Crystal; Space group; Method; ε″ (interband, 0.5 eV); ε″ (interband, 0.75 eV); ε″ (interband, 1 eV); ε″ (interband, 1.25 eV); ε″ (interband, 1.5 eV); ε″ (interband, 2 eV)
BaPtSb; No. 194; r2SCAN+rVV10; 1.7; 4.1; 9.4; 25; 17; 6.3